Computed values

With HSE06 ΔSCF on r2SCAN+rVV10 geometries, we obtain for a surface Ga atom (bonded to 3 O, and to N of the adsorbate; 1.3 Å below the adsorbate-free surface's top heavy atom) beside the adsorbed product of the step O-Sn(iPr)(NMe2)2* + H2O → O-Sn(iPr)(NMe2)(OH)* + HNMe2 (earlier: Sn(iPr)(NMe2)3 binds at O-H and loses NMe2 as HNMe2) on amorphous InGaZnO4 with 6.9 OH per nm² (coverage 0.86 per nm²) (remark: its lab check passed, but had no case like this; one small patch, and a learned potential made the glass; the surface is metastable, as it has a lower form; its calibration, in a metal, may not carry over; the product may have lower forms) a core-level Ga 2p3/2 binding energy (from the vacuum level of the adsorbate-free surface, calibrated to one measured line) of 1122.28 eV.
Calculations on B1-phase GaN with Mg occupying 8.33% and Ta occupying 4.17% of cation sites (cell and ions relaxed to zero stress, single Ga42Mg4Ta2N48 SQS cell) with r²SCAN (remark: the same calculation in r2SCAN+rVV10 missed its lab check) yield an energy relative to the wurtzite phase of 767.7 meV per formula unit.